Calculated properties

bare Ru(0001) surface, tricarbonyl(trimethylenemethane)ruthenium adsorbed on a full inhibitor layer of CF3COOH (bound by CF3COOH → C2O2F3* + ½ H2; 6.3 per nm²), lateral cell area: 1.57 nm² by r2SCAN+rVV10 => closest approach of the molecule's C to any inhibitor F atom 3.08 Å, height of the precursor Ru atom above the topmost heavy atom of the undisturbed layer 4.2 Å, sum of the Bader net atomic charges over the adsorbed molecule 0.03 e
clean TiN(100), tricarbonyl(trimethylenemethane)ruthenium adsorbed on a full inhibitor layer of CF3COOH (bound by CF3COOH → C2O2F3* + ½ H2; 5.6 per nm²), lateral cell area: 1.78 nm² by r2SCAN+rVV10 (remark: its electronic state is in doubt) => closest approach of the molecule's C to any inhibitor F atom 3.09 Å, height of the precursor Ru atom above the topmost heavy atom of the undisturbed layer 4.5 Å, sum of the Bader net atomic charges over the adsorbed molecule 0.02 e
amorphous Si3N4 with 4.3 NH2 and 4.3 NH per 100 Å² of surface, Mo(CO)6 adsorbed on a full inhibitor layer of CF3COOH (bound by CF3COOH + NH2* → C2O2F3* + NH3; 3.4 per nm²), lateral cell area: 1.16 nm² by r2SCAN+rVV10 (remark: one patch of a glass that a learned potential made; the slab has a lower form) => closest approach of the molecule's C to any inhibitor F atom 2.77 Å, height of the precursor Mo atom above the topmost heavy atom of the undisturbed layer 0.0 Å, sum of the Bader net atomic charges over the adsorbed molecule 0.01 e